{"compound": "intermetallic PdCu₂Au₆", "space_group": "C2/m", "method": "r2SCAN meta-GGA", "Pd 4d partial density of states at the Fermi level per eV per Pd atom": 0.34, "Cu 3d partial density of states at the Fermi level per eV per Cu atom": 0.11, "Au 5d partial density of states at the Fermi level per eV per Au atom": 0.091}
{"compound": "lanthanum nickel arsenide LaNiAs₂", "space_group": "Cmcm", "method": "r2SCAN meta-GGA", "La 5d partial density of states at the Fermi level per eV per La atom": 0.26, "La 4f partial density of states at the Fermi level per eV per La atom": 0.12, "Ni 3d partial density of states at the Fermi level per eV per Ni atom": 0.65, "As 4s partial density of states at the Fermi level per eV per As atom": 0.042, "As 4p partial density of states at the Fermi level per eV per As atom": 0.30}
{"compound": "BaSrPd2P2", "space_group": "P-3m1", "method": "r2SCAN meta-GGA", "Ba 5d partial density of states at the Fermi level per eV per Ba atom": 0.21, "Sr 4d partial density of states at the Fermi level per eV per Sr atom": 0.23, "Pd 4d partial density of states at the Fermi level per eV per Pd atom": 0.46, "P 3p partial density of states at the Fermi level per eV per P atom": 0.73}
{"compound": "strontium nickel phosphide SrNi₂P₂", "space_group": "P4/nmm", "method": "r2SCAN meta-GGA", "Sr 4d partial density of states at the Fermi level per eV per Sr atom": 0.36, "Ni 3d partial density of states at the Fermi level per eV per Ni atom": 0.83, "P 3p partial density of states at the Fermi level per eV per P atom": 0.45}
{"compound": "intermetallic Y₃AuZn₂", "space_group": "P4/mmm", "method": "r2SCAN meta-GGA", "Y 4d partial density of states at the Fermi level per eV per Y atom": 0.98, "Au 5d partial density of states at the Fermi level per eV per Au atom": 0.063, "Zn 3d partial density of states at the Fermi level per eV per Zn atom": 0.017}
{"compound": "platinum zinc silicide Pt₃ZnSi₅", "space_group": "C2/c", "method": "r2SCAN meta-GGA", "Pt 5d partial density of states at the Fermi level per eV per Pt atom": 0.11, "Zn 3d partial density of states at the Fermi level per eV per Zn atom": 0.009, "Si 3p partial density of states at the Fermi level per eV per Si atom": 0.20}
{"compound": "sodium mercury fluoride NaHg₂F₈", "space_group": "C2/m", "method": "r2SCAN+rVV10", "Hg 5d partial density of states at the Fermi level per eV per Hg atom": 0.53, "F 2p partial density of states at the Fermi level per eV per F atom": 0.28}
{"compound": "intermetallic Mg₅Au₂", "space_group": "C2/c", "method": "r2SCAN meta-GGA", "Au 5d partial density of states at the Fermi level per eV per Au atom": 0.029}
{"compound": "intermetallic Ba₂MgZn", "space_group": "P4/mmm", "method": "r2SCAN meta-GGA", "Ba 5d partial density of states at the Fermi level per eV per Ba atom": 0.92, "Zn 3d partial density of states at the Fermi level per eV per Zn atom": 0.005}
{"compound": "Sc3MgN", "space_group": "Cm", "method": "r2SCAN meta-GGA", "Sc 3d partial density of states at the Fermi level per eV per Sc atom": 0.93, "N 2p partial density of states at the Fermi level per eV per N atom": 0.047}
{"compound": "intermetallic TiIrPdAl", "space_group": "I4̄m2", "method": "r2SCAN meta-GGA", "Ti 3d partial density of states at the Fermi level per eV per Ti atom": 0.51, "Ir 5d partial density of states at the Fermi level per eV per Ir atom": 0.18, "Pd 4d partial density of states at the Fermi level per eV per Pd atom": 0.22, "Al 3p partial density of states at the Fermi level per eV per Al atom": 0.14}
{"compound": "intermetallic HfNb₂Mo₈", "space_group": "C2/m", "method": "r2SCAN meta-GGA", "Hf 5d partial density of states at the Fermi level per eV per Hf atom": 0.37, "Nb 4d partial density of states at the Fermi level per eV per Nb atom": 0.42, "Mo 4d partial density of states at the Fermi level per eV per Mo atom": 0.40}
{"compound": "intermetallic Ca₂Pt₂InGa₃", "space_group": "Cm", "method": "r2SCAN meta-GGA", "Ca 3d partial density of states at the Fermi level per eV per Ca atom": 0.31, "Pt 5d partial density of states at the Fermi level per eV per Pt atom": 0.20, "In 5s partial density of states at the Fermi level per eV per In atom": 0.055, "In 5p partial density of states at the Fermi level per eV per In atom": 0.42, "Ga 4s partial density of states at the Fermi level per eV per Ga atom": 0.054, "Ga 4p partial density of states at the Fermi level per eV per Ga atom": 0.41}
{"compound": "V12AlSb3", "space_group": "Pmmm", "method": "r2SCAN meta-GGA", "V 3d partial density of states at the Fermi level per eV per V atom": 1.07, "Al 3p partial density of states at the Fermi level per eV per Al atom": 0.19, "Sb 5s partial density of states at the Fermi level per eV per Sb atom": 0.007, "Sb 5p partial density of states at the Fermi level per eV per Sb atom": 0.056}
{"compound": "CuGaMg₃PtY₃", "space_group": "P6̄", "method": "r2SCAN meta-GGA", "Y 4d partial density of states at the Fermi level per eV per Y atom": 1.39, "Pt 5d partial density of states at the Fermi level per eV per Pt atom": 0.14, "Cu 3d partial density of states at the Fermi level per eV per Cu atom": 0.086, "Ga 4s partial density of states at the Fermi level per eV per Ga atom": 0.028, "Ga 4p partial density of states at the Fermi level per eV per Ga atom": 0.73}
{"compound": "Co5Ni4Pt", "space_group": "P1", "method": "r2SCAN meta-GGA", "Co 3d partial density of states at the Fermi level per eV per Co atom": 0.88, "Ni 3d partial density of states at the Fermi level per eV per Ni atom": 0.78, "Pt 5d partial density of states at the Fermi level per eV per Pt atom": 0.46}
{"compound": "intermetallic Sc₈Pd₂Pt", "space_group": "C2/m", "method": "r2SCAN meta-GGA", "Sc 3d partial density of states at the Fermi level per eV per Sc atom": 0.69, "Pd 4d partial density of states at the Fermi level per eV per Pd atom": 0.11, "Pt 5d partial density of states at the Fermi level per eV per Pt atom": 0.090}
{"compound": "Ca2Au3", "space_group": "Immm", "method": "r2SCAN meta-GGA", "Ca 3d partial density of states at the Fermi level per eV per Ca atom": 0.38, "Au 5d partial density of states at the Fermi level per eV per Au atom": 0.047}
{"compound": "Sr2Pt4ZnSi3", "space_group": "P-4m2", "method": "r2SCAN meta-GGA", "Sr 4d partial density of states at the Fermi level per eV per Sr atom": 0.49, "Pt 5d partial density of states at the Fermi level per eV per Pt atom": 0.33, "Zn 3d partial density of states at the Fermi level per eV per Zn atom": 0.013, "Si 3p partial density of states at the Fermi level per eV per Si atom": 0.59}
{"compound": "intermetallic Ca₆PdIn₅", "space_group": "Immm", "method": "r2SCAN meta-GGA", "Ca 3d partial density of states at the Fermi level per eV per Ca atom": 0.37, "Pd 4d partial density of states at the Fermi level per eV per Pd atom": 0.22, "In 5s partial density of states at the Fermi level per eV per In atom": 0.054, "In 5p partial density of states at the Fermi level per eV per In atom": 0.61}
{"compound": "intermetallic Mg₃HfIr₄", "space_group": "P4/mmm", "method": "r2SCAN meta-GGA", "Hf 5d partial density of states at the Fermi level per eV per Hf atom": 0.33, "Ir 5d partial density of states at the Fermi level per eV per Ir atom": 0.32}
{"compound": "intermetallic SrY₂Pd₃", "space_group": "P4/mmm", "method": "r2SCAN meta-GGA", "Sr 4d partial density of states at the Fermi level per eV per Sr atom": 0.59, "Y 4d partial density of states at the Fermi level per eV per Y atom": 0.72, "Pd 4d partial density of states at the Fermi level per eV per Pd atom": 0.13}
{"compound": "CLa₈S₃Se₄", "space_group": "R3̄m", "method": "r2SCAN+rVV10", "La 5d partial density of states at the Fermi level per eV per La atom": 0.65, "La 4f partial density of states at the Fermi level per eV per La atom": 0.13, "C 2p partial density of states at the Fermi level per eV per C atom": 0.085, "Se 4p partial density of states at the Fermi level per eV per Se atom": 0.065, "S 3p partial density of states at the Fermi level per eV per S atom": 0.045}
{"compound": "chromium palladium platinum phosphide CrPd₄PtP", "space_group": "P4/mmm", "method": "r2SCAN meta-GGA", "Cr 3d partial density of states at the Fermi level per eV per Cr atom": 1.10, "Pd 4d partial density of states at the Fermi level per eV per Pd atom": 0.21, "Pt 5d partial density of states at the Fermi level per eV per Pt atom": 0.34, "P 3p partial density of states at the Fermi level per eV per P atom": 0.23}
{"compound": "La5RuGe2", "space_group": "Pbam", "method": "r2SCAN meta-GGA", "La 5d partial density of states at the Fermi level per eV per La atom": 0.96, "La 4f partial density of states at the Fermi level per eV per La atom": 0.088, "Ru 4d partial density of states at the Fermi level per eV per Ru atom": 0.26, "Ge 4s partial density of states at the Fermi level per eV per Ge atom": 0.006, "Ge 4p partial density of states at the Fermi level per eV per Ge atom": 0.19}
{"compound": "intermetallic Ni₂Pt₃Ga₃", "space_group": "P6₃/mcm", "method": "r2SCAN meta-GGA", "Ni 3d partial density of states at the Fermi level per eV per Ni atom": 0.47, "Pt 5d partial density of states at the Fermi level per eV per Pt atom": 0.36, "Ga 4s partial density of states at the Fermi level per eV per Ga atom": 0.055, "Ga 4p partial density of states at the Fermi level per eV per Ga atom": 0.22}
{"compound": "yttrium magnesium oxide YMgO", "space_group": "Cmce", "method": "r2SCAN meta-GGA", "Y 4d partial density of states at the Fermi level per eV per Y atom": 0.20, "O 2p partial density of states at the Fermi level per eV per O atom": 0.015}
{"compound": "intermetallic Sc₄Rh₂PtAu", "space_group": "R3̄m", "method": "r2SCAN meta-GGA", "Sc 3d partial density of states at the Fermi level per eV per Sc atom": 0.47, "Rh 4d partial density of states at the Fermi level per eV per Rh atom": 0.40, "Pt 5d partial density of states at the Fermi level per eV per Pt atom": 0.19, "Au 5d partial density of states at the Fermi level per eV per Au atom": 0.14}
{"compound": "intermetallic Ca₂RuSn₃", "space_group": "P6₃/mmc", "method": "r2SCAN meta-GGA", "Ca 3d partial density of states at the Fermi level per eV per Ca atom": 0.085, "Ru 4d partial density of states at the Fermi level per eV per Ru atom": 0.30, "Sn 5s partial density of states at the Fermi level per eV per Sn atom": 0.042, "Sn 5p partial density of states at the Fermi level per eV per Sn atom": 0.071}
{"compound": "intermetallic YNiPtGa", "space_group": "P6₃mc", "method": "r2SCAN meta-GGA", "Y 4d partial density of states at the Fermi level per eV per Y atom": 0.59, "Ni 3d partial density of states at the Fermi level per eV per Ni atom": 0.45, "Pt 5d partial density of states at the Fermi level per eV per Pt atom": 0.20, "Ga 4s partial density of states at the Fermi level per eV per Ga atom": 0.040, "Ga 4p partial density of states at the Fermi level per eV per Ga atom": 0.67}
{"compound": "intermetallic WMnFe₄", "space_group": "F4̄3m", "method": "r2SCAN meta-GGA", "W 5d partial density of states at the Fermi level per eV per W atom": 0.70, "Mn 3d partial density of states at the Fermi level per eV per Mn atom": 0.27, "Fe 3d partial density of states at the Fermi level per eV per Fe atom": 0.52}
{"compound": "intermetallic La₂Rh₃Pt", "space_group": "R3̄m", "method": "r2SCAN meta-GGA", "La 5d partial density of states at the Fermi level per eV per La atom": 0.41, "La 4f partial density of states at the Fermi level per eV per La atom": 0.062, "Rh 4d partial density of states at the Fermi level per eV per Rh atom": 0.56, "Pt 5d partial density of states at the Fermi level per eV per Pt atom": 0.35}